- Ni (nickel), (001)-oriented slab, thickness ~9 Å, Pd replacing the outermost Ni atoms: DFT-PBEsol total magnetic moment per atom 0.47 μ_B/atom
- L12 FePd3 in Pm-3m, (111) surface, 4.5 Å film: LDA (VWN) total magnetic moment per atom 1.04 μ_B/atom
- CoCu2 in I4/mmm, (001) surface, 11.2 Å film: DFT-PBE total magnetic moment per atom 0.56 μ_B/atom
- Fe2NiPt5 in I4/mmm: DFT-PBEsol total magnetic moment per atom 1.12 μ_B/atom
- orthorhombic CuNiCo3(010) in #44, 5.3 Å thin film: DFT-PBE total magnetic moment per atom 1.21 μ_B/atom
- D03 NiFe3(110), 4.0 Å thin film: DFT-PBEsol total magnetic moment per atom 2.26 μ_B/atom
- CrTe, (10-10) film, about 10 Å thick, with S for the outermost Te: DFT-HSE06 total magnetic moment per atom 2.00 μ_B/atom
- tetragonal NbVO4 in #119: DFT-PBEsol total magnetic moment per atom 0.31 μ_B/atom
- tetragonal ordered Ba2RuTa0.5Nb0.5O6 in #139: DFT-PBEsol total magnetic moment per atom 0.10 μ_B/atom
- Pt (platinum), (001)-oriented slab, thickness ~10 Å, Ni replacing the outermost Pt atoms: DFT (LDA) total magnetic moment per atom 0.56 μ_B/atom
- tetragonal AlFe6AsN2(100) in #121, 5.2 Å thin film: DFT-PBE total magnetic moment per atom 1.00 μ_B/atom
- β-cobalt: DFT (LDA) total magnetic moment per atom 1.56 μ_B/atom [experiment: saturation moment per atom 1.7 μB (fcc, approximate value)]
- tolbachite (CuCl2) in C2/m, sheet, 1 layer: PBE0 total magnetic moment per atom 0.33 μ_B/atom
- monoclinic Cu3Co(001) in #15, 7.0 Å thin film: DFT-PBE total magnetic moment per atom 0.39 μ_B/atom
- MnRuP2 in Pmc21, (010) surface, 12.2 Å film: r2SCAN+rVV10 total magnetic moment per atom 0.52 μ_B/atom
- hexagonal ordered Ba0.5Sr0.5MnO3 in #194: r2SCANh (remark: not the ground state) total magnetic moment per atom 0.60 μ_B/atom